Computed values

According to r²SCAN, an arsenic atom occupying a phosphorus lattice site (AsP) in TaPO5 (#129) (1-in-8 replacement) has a length of lattice vector a of 6.482 Å, a cell length c of 3.996 Å, an avg. dopant–NN distance (4 neighbors) of 1.658 Å and a volume change per atom of 0.900 %.

According to r²SCAN, a phosphorus atom occupying a tellurium lattice site (PTe) in Sb3Te2 (#166) (1-in-26 replacement) has a length of lattice vector a of 4.230 Å, a cell length c of 30.84 Å, an avg. dopant–NN distance (6 neighbors) of 3.169 Å and a volume change per atom of -1.039 %.

At the r²SCAN level, a lithium atom occupying a gold lattice site (Li_{Au}) in A15 V3Au (#223) (1-in-8 replacement) shows a length of lattice vector a of 4.823 Å, an avg. dopant–NN distance (12 neighbors) of 2.615 Å and a volume change per atom of -1.069 %.

At the r²SCAN level, Mg3ZrIr4 (#123) shows a length of lattice vector a of 4.443 Å and a cell length c of 6.269 Å.

At the r²SCAN level, an iridium atom occupying a cobalt lattice site (IrCo) (site 1 of 2) in Co3C2Se2O10 (#12) (1-in-6 replacement) shows a length of lattice vector a of 9.283 Å, a unit cell dimension b of 6.423 Å, a cell length c of 7.537 Å, an avg. dopant–NN distance (6 neighbors) of 2.060 Å and a volume change per atom of -1.988 %.

When Mg2Ge (Fm-3m) is measured, a = 6.38 Å (300 K). At the r²SCAN level, antifluorite Mg2Ge (Fm-3m) shows a length of lattice vector a of 6.354 Å.

At the r²SCAN level, BaTi2Nb2O6 (#65) shows a length of lattice vector a of 5.795 Å, a unit cell dimension b of 5.807 Å and a cell length c of 8.207 Å.

According to r²SCAN, a bromine atom occupying an iodine lattice site (BrI) (3-fold site) in Zr6CI12 (#148) (1-in-24 replacement) has a length of lattice vector a of 14.79 Å, a cell length c of 10.30 Å, an avg. dopant–NN distance (2 neighbors) of 2.733 Å and a volume change per atom of -0.596 %.

At the r²SCAN level, a potassium atom occupying a lanthanum lattice site (KLa) (15-fold site) in La3Cu (#62) (1-in-24 replacement) shows a length of lattice vector a of 7.203 Å, a unit cell dimension b of 10.43 Å, a cell length c of 6.754 Å, an avg. dopant–NN distance (2 neighbors) of 3.192 Å and a volume change per atom of 0.651 %.

At the r²SCAN level, As substituting for Te in HfTeH2 (R3m) (1 in 16) shows a length of lattice vector a of 3.571 Å, a cell length c of 14.88 Å, an avg. dopant–NN distance (11 neighbors) of 2.917 Å and a volume change per atom of -0.985 %.

According to r²SCAN, Ga substituting for Si in CaRuPtSi2 (I-4m2) (1 in 10) has a length of lattice vector a of 4.111 Å, a cell length c of 10.06 Å, an avg. dopant–NN distance (5 neighbors) of 2.505 Å and a volume change per atom of 0.936 %.

In the lab, Ta2AlC (P63/mmc) shows a = 3.07, c = 13.8 Å (MAX phase) and a density of 11.82 g/cm³. At the r²SCAN level, Ta2AlC MAX phase shows a length of lattice vector a of 3.076 Å, a cell length c of 13.93 Å, a volumetric mass density of 11.67 g/cm³, an average distance from each atom to its closest neighbor of 2.344 Å and a shortest interatomic contact of 2.176 Å.

According to r²SCAN, an oxygen atom occupying a fluorine lattice site (OF) in ZnReF6 (#148) (4.17% O-doped) has a length of lattice vector a of 5.079 Å, a cell length c of 13.91 Å, an avg. dopant–NN distance (2 neighbors) of 1.886 Å and a volume change per atom of -0.112 %.

At the PBEsol level, an arsenic atom occupying an antimony lattice site (AsSb) (5-fold site) in Sr2Rh4BiSb3 (#21) (1-in-9 replacement) shows a length of lattice vector a of 6.544 Å, a unit cell dimension b of 6.331 Å, a cell length c of 10.53 Å, an avg. dopant–NN distance (5 neighbors) of 2.467 Å and a volume change per atom of -1.226 %.

At the r²SCAN level, an indium atom occupying a germanium lattice site (InGe) (site 1 of 6) in ordered Sn0.0625Ge0.9375 (#111) (3.33% In-doped) shows a length of lattice vector a of 5.742 Å, a cell length c of 11.60 Å, an avg. dopant–NN distance (4 neighbors) of 2.624 Å and a volume change per atom of 1.399 %.

According to r²SCAN, MgInAlO4 (#8) has a length of lattice vector a of 10.29 Å, a unit cell dimension b of 6.070 Å and a cell length c of 5.997 Å.